Computed values

HSE06-D3(BJ)//r²SCAN+rVV10 with a ωB97M-V cluster correction gives the etch step (*N)2(*NH)Si(CF3) + HF(g) → (*N)2SiF(CF3) + *NH2 (HF breaking the Si-N back bond (to *NH)) on β-Si3N4(0001) with 6.0 NH2 and 6.0 NH per nm² (1.50 nm² cell) (remark: not checked against measurements) a reactant adsorption energy (negative if bound) of -0.76 eV.